| Formula | Symmetry | Functional | Remark | Energy of mixing from Ga6Se3S2 and Ga6Te3S2 in the R-3m structure [meV/atom] |
|---|---|---|---|---|
| Ga12 S4 Se1 Te5 | No. 10 | r2SCAN | doubtful: it includes the strain energy of another functional's geometry | 7.274 |